Computed values

We ran LDA on tetragonal (P42/nmc) HfO2 with Y on 6.25% of the cation sites, Si on 3.12% of the cation sites and compensating vacancies on 1.56% of the O sites (stress-free, one quasi-random Hf29Y2SiO63 cell) (remark: the same calculation in r2SCAN+rVV10 missed its lab check) and found that its average clamped static dielectric constant is 34.6, its lowest principal low-frequency permittivity at constant strain, electronic plus ionic is 22.9, its middle principal static relative permittivity at fixed strain is 37.8 and its highest principal static k value at fixed strain is 43.2.
We ran harmonic transition-state theory on optB88-vdW//rev-vdW-DF2 on the dissociation of adsorbed CH<sub>3</sub>CH(CH<sub>3</sub>)O into adsorbed CH<sub>3</sub>C(CH<sub>3</sub>)O and H on Ru(0001) (remark: the same calculation in rev-vdW-DF2 missed its lab check on barriers) and found that its 200 °C forward rate constant, log10(k/s⁻¹) is 5.4, its 300 °C forward rate constant, log10(k/s⁻¹) is 6.8, its 400 °C forward rate constant, log10(k/s⁻¹) is 7.7 and its common logarithm of the rate constant of the back reaction in s⁻¹ per site, at 300 °C and unit coverages is 7.5.
When Cu(iPr-amd) adsorbed on Al-terminated θ-CuAl2(001) (iPr-amd: N,N'-diisopropylacetamidinate) is calculated with detailed balance with unit sticking on optB88-vdW//rev-vdW-DF2 (remark: the same calculation in rev-vdW-DF2 missed its lab check on binding energies), the common logarithm of the desorption rate coefficient k<sub>des</sub> in s⁻¹ at 200 °C is -26.2, the common logarithm of the desorption rate coefficient k<sub>des</sub> in s⁻¹ at 300 °C is -18.2 and the common logarithm of the desorption rate coefficient k<sub>des</sub> in s⁻¹ at 400 °C is -12.6.
When a single Sn dopant replacing a host atom 4.6 Å under the Ta(110) surface is calculated with BEEF-vdW on rescaled rev-vdW-DF2 geometries (remark: the same calculation in rev-vdW-DF2 missed its lab check on pure metals), the formation energy of substitutional Sn on the Ta site (relative to bulk solid α-Sn and Ta) is -0.06 eV.
When the surface reaction CH<sub>2</sub>CN* + O* ⟶ CHCN* + OH* on the Cu(111) slab is calculated with rev-vdW-DF2 (remark: not checked against measurements), the energy change of the surface reaction, each species adsorbed on its own is 0.01 eV.
When a slab model of the orthorhombic Pca21 ZrO<sub>2</sub> (101) surface (free-standing, 12 cation layers) (polar axis c, with 1 × (F⁻ added on the positive face and O replaced by F on the negative face) per 37 Å² cell) is calculated with LDA on r2SCAN+rVV10 geometries (remark: not checked against measurements), the γ<sub>surf</sub> (mean of both faces, relative to the crystal and free HF and H2O at 0 K) is 1.15 J/m², the E − E<sub>ref</sub> (ref.: bulk monoclinic P21/c with isolated HF and H<sub>2</sub>O at 0 K) is 262.5 meV per cation, the total energy of the corresponding bulk phase relative to the bulk m-phase (P21/c) is 40.1 meV per cation and the vacuum level offset ΔE<sub>vac</sub> (positive polar face minus negative polar face) is -0.53 eV.
We ran r²SCAN on one extra La atom in phosphosilicate glass whose P:Si atomic ratio is 1:8 (charge +1, mean over cells) (remark: the glass is a bond-switching model; a saddle is unconfirmed) and found that its Q<sub>Bader</sub>(La) at the saddle point of the migration path is 2.13 e, its net spin moment at the migration saddle point is 0 μB, its d<sub>NN</sub>(La) at the migration transition state is 1.98 Å and its elastic strain energy of the glass network at the migration transition state is 8.72 eV.
When the reaction N(surface) + 3 HBr(g) → 3 Br(surface) + NH3(g) on initially bare AlN(10-10), after replacing 1.1 N per nm² by 3 Br each (0.93 nm² cell) is calculated with RPBE//r2SCAN+rVV10 (remark: not checked against measurements), the integral reaction energy at this coverage, averaged from zero coverage is -3.92 eV.
When the gas-phase reaction MoH5 → MoH4 + H is calculated with a collision-limit estimate on ωB97M-V//PBE0-D3(BJ) (remark: not checked against measurements), the upper-bound log10 k(p→∞) at 200 °C, with k in s⁻¹ is -7.3, the upper-bound log10 k(p→∞) at 300 °C, with k in s⁻¹ is -3.3 and the upper-bound log10 k(p→∞) at 400 °C, with k in s⁻¹ is -0.5.
We ran r2SCAN+rVV10//rev-vdW-DF2 on the reaction COOH* → COH* + O* on Rh(111) (remark: the same calculation in rev-vdW-DF2 missed its lab check; the slab's lower magnetic state isn't used) and found that its E<sub>TS</sub> − E<sub>IS</sub>, with the adsorbed reactant as initial state is 1.59 eV.
We ran ωB97X-D3(BJ) on gaseous nPrNH2⁺ (doublet, cation of: propylamine) and found that its C–H bond length is 1.100 Å, its minimum bond length d<sub>min</sub>(C–C) is 1.523 Å, its length of the longest carbon–carbon bond is 1.607 Å, its C–N bond length is 1.400 Å and its N–H bond length is 1.020 Å.
When a Si dangling bond backed by two Si and one Ge near the interface of the HfO<sub>2</sub>/SiO<sub>2</sub> stack on Si<sub>0.75</sub>Ge<sub>0.25</sub>(001) strained to Si (0.4 Å into the Si0.75Ge0.25 from interface 1, the upper (001) face of Si0.75Ge0.25 against SiO2, total charge 0, reaction: Si• + H2O → Si-OH + H) is calculated with r2SCAN + transition-state theory with a kT/h prefactor (remark: one path at one site in one model; the released atom ends up bonded, not free; an end point may not be fully relaxed; the start differs between HSE06 and r2SCAN; not checked against measurements), the lg(k<sub>f</sub>/s⁻¹), ZPE-corrected, at 125 °C is 4.4 and the lg(k<sub>f</sub>/s⁻¹), ZPE-corrected, at 400 °C is 8.1.
We ran PBEsol on polar o-HfO<sub>2</sub> with 3.12% of the cations replaced by Be and 1.56% of the O sites left vacant as compensation (stress-free, one quasi-random Hf31BeO63 cell, uniform polarization reversal through the tetragonal structure) (remark: the same calculation in r2SCAN+rVV10 missed its lab check; the tetragonal structure is distorted; real films switch at far lower fields) and found that its intrinsic coercive field from the maximum slope of the switching path, forward is 13.9 MV/cm and its intrinsic switching field from the maximum slope of the energy path, backward is 13.2 MV/cm.
We ran r2SCAN+rVV10 on wurtzite-type GaN with zinc substituted on 8.33% and titanium on 8.33% of the cation sites (stress-free, one quasi-random Ga40Zn4Ti4N48 cell, uniform polarization reversal through the layered hexagonal structure) (remark: not checked against measurements) and found that its ferroelectric switching barrier is 373.6 meV per formula unit, its energy of the polarization-reversed state with respect to the starting state, for a fixed dopant arrangement is 1.7 meV per formula unit and its P<sub>s</sub> = ΔP/2 along the c axis is 131.8 μC/cm².
We ran r²SCAN on interstitial B at the coherent twin boundary on (112) in wolfram (Im-3m) (remark: not checked against measurements; may not be converged with the cell's size) and found that its E<sub>seg</sub> at the most favorable fault site, negative for attraction to the fault is -1.667 eV.
When oxygen interstitial defect in amorphous In-Ga-Zn oxide of metal composition In:Ga:Zn = 4:1:1 (charge -2, as an oxide ion, with O bonded to In at 2.01 Å, In at 2.03 Å, In at 2.22 Å) is calculated with r²SCAN (remark: a learned potential made the glass), the harmonic wavenumber of the highest localised defect vibration (host immobilised) is 727 1/cm and the QTAIM charge of that O atom is -1.28 e.
We ran scalar-relativistic CCSD(T) on a free pair of neutral argon and iodine atoms (lowest electronic state found, head-on collision, by centre-of-mass energy) (remark: not checked against measurements) and found that its distance of closest approach at 1000 eV is 0.601 Å and its distance of closest approach at 3000 eV is 0.4052 Å.
When a substitutional aluminum atom next to a substitutional gold atom in diamond cubic elemental silicon (charge -1, spin 1/2, about Cs symmetry, nucleus: Au with 3 Si at 2.36 to 2.40 Å and 1 Al at 2.53 Å, part of the defect, 2.4 Å from the atom with the most spin) is calculated with r2SCAN on HSE06 geometries (remark: transition-metal guests' couplings missed their lab check; the orbital term is left out, and may be large), the isotropic part of the ¹⁹⁷Au hyperfine tensor is -36.4 MHz and the ¹⁹⁷Au anisotropic hyperfine coupling b (A<sub>∥</sub> = a + 2b) is 17.9 MHz.
When loss of one H atom from adsorbed Si<sub>3</sub>H<sub>8</sub> to the surface, forming SiH<sub>3</sub>SiHSiH<sub>3</sub>* and H*, on Si-terminated TiSi<sub>2</sub> (C54) (111) is calculated with rev-vdW-DF2 (remark: this method missed its lab check; it probably has a faster way to split), the E<sub>TS</sub> − E<sub>IS</sub>, with the adsorbed reactant as initial state is 0.07 eV and the apparent activation energy relative to the gas-phase reactant is -0.74 eV.
We ran optB88-vdW//rev-vdW-DF2 on SiClF adsorbed on Si-terminated t-WSi<sub>2</sub>(112) (remark: the same calculation in rev-vdW-DF2 missed its lab check) and found that its formation energy ΔE<sub>f</sub> with respect to gaseous HF, SiH<sub>4</sub>, HCl and H<sub>2</sub> is -2.71 eV.
When the initial uptake of HfI4 after the inhibitor aniline (100 Pa; a full layer wherever it stays) on bare W(110) versus amorphous SiO2 with 4.1 OH per nm² (precursor at 10 Pa) is calculated with transition-state theory on rev-vdW-DF2//r2SCAN+rVV10 (no better than guessing on published processes) (remark: this method missed its lab check on sticking probabilities; first steps on ideal surfaces, not a film's selectivity; one patch of a glass that a learned potential made; the reference surface relaxed to a lower form; the slab has a lower form; this approach missed its lab check on selectivity; uptake on W(110) may be too high), the log10 of the ratio of the uptake rate on W(110) to that on SiO<sub>2</sub> at 150 °C is 0.0, the log10 of the ratio of the uptake rate on W(110) to that on SiO<sub>2</sub> at 250 °C is 0.0 and the log10 of the ratio of the uptake rate on W(110) to that on SiO<sub>2</sub> at 350 °C is 0.2.
When the gas-phase dissociative ionization e⁻ + toluene → Ph + CH3⁺ + 2 e⁻ is calculated with ωB97M-V//ωB97X-D3(BJ), the thermochemical threshold at 0 K is 14.16 eV.
We ran CCSD(T)//ωB97X-D3(BJ) on the gas-phase dissociative electron attachment e⁻ + C6H5F → Ph + F⁻ (parent molecule: fluorobenzene) (remark: not checked against measurements) and found that its thermochemical threshold at 0 K is 2.06 eV.
We ran PBEsol on the (111) twin boundary in β-Ga2O3 (remark: not checked against measurements) and found that its E<sub>GB</sub> is 0.664 J/m².
When tetragonal (P42/nmc) HfO2 (clamped to the polar phase's (001) plane at -3% biaxial strain, in its own lowest orientation) is calculated with PBEsol (remark: the same calculation in r2SCAN+rVV10 missed its lab check), the energy relative to the polar orthorhombic Pca2_1 film is 41.0 meV per formula unit.
We ran ωB97M-V/SMD//B3LYP-D4 on the cleavage of the Si–Si bond in the Si cluster model Si(SiH<sub>3</sub>)F<sub>2</sub>-SiH<sub>3</sub> by aqueous HF<sub>2</sub>⁻ (3 further explicit waters, etchant at 1 mol/L, associative path) (remark: this method missed its lab check) and found that its Gibbs free energy change from the separated reactants to the product complex at 25 °C is -145.4 kJ/mol.
When the (211) twin boundary in rutile TiO2 is calculated with r²SCAN (remark: may depend on the cell's size), the shortest O-O distance is 2.50 Å, the closest O-Ti distance is 1.74 Å and the shortest Ti-Ti distance is 2.94 Å.
We ran ωB97M-V//r2SCAN+rVV10 on the etch reaction YF3(s) + Hhfac(g) → YF2(hfac)(g) + HF(g) of crystalline YF<sub>3</sub> (Pnma) (remark: only r2SCAN+rVV10 has a lab check's verdict) and found that its energy change of the overall reaction per etched atom is 3.98 eV.
We ran HSE06 (relaxed in HSE06) on hydrogen interstitial defect in amorphous In-Ga-Zn oxide of metal composition In:Ga:Zn = 2:1:1 (mean over sites) (remark: a learned potential made the glass; not checked against measurements; some of its traps are shallow in r2SCAN, and may ionise in a larger cell) and found that its energy of a hydroxyl with two nearby trapped electrons relative to the hydride in charge state -1 is -0.49 eV.
We ran HSE06 on r2SCAN geometries on a Zn atom (bonded to 4 O; 2.87 Å from the defect) at interstitial H (charge -1; as H on metal; nearest metals Zn at 1.7 Å, Zn at 1.8 Å, In at 2.7 Å, Zn at 2.7 Å and Zn at 2.9 Å) in amorphous oxide of In and Zn in the atomic ratio 1:3 (remark: such values missed their lab check; a learned potential made the glass; usually not the lowest form at this charge; the sign means little, as η is near 1) and found that its ⁶⁷Zn NQCC (C_Q) is -16.1 MHz.
We ran ωB97M-V without VV10//ωB97X-D3(BJ) on gaseous SiMe(NHMe) (name: methyl(methylamido)silicon) (remark: not checked against measurements) and found that its mean static electronic polarisability is 10.4 Å3.
When aluminum-site cobalt in cubic aluminium arsenide (with the pure elements as reservoirs) is calculated with rev-vdW-DF2 with HSE06 band edges (remark: not checked against measurements), the formation energy (E<sub>F</sub> = E<sub>g</sub>/2) is 2.33 eV and the q minimizing the formation energy E<sub>f</sub>(q) at E<sub>F</sub> = E<sub>g</sub>/2 above the VBM is -1 e.